Calculated properties

When tetragonal Hg2GeSe4 in I-4, No. 82 (for T = 300 K) is calculated with r²SCAN+rVV10, the κ_lat (a axis) is 1.2 W/m-K, the LTC along the b-axis is 1.2 W/m-K and the c-axis phonon thermal conductivity k_ph is 0.89 W/m-K.